Simulation summary

Calculations on Sn4Ge5Si5 in R3m, no. 160 ((0001) in-plane biaxial strain of +2%, no out-of-plane cell relaxation) with r²SCAN yield a computed band-gap energy of 0.00 eV.
Calculations on GaAlSTeSe in P1 with vdW-DF3-opt2 yield a conduction-band effective mass of 0.26 m₀.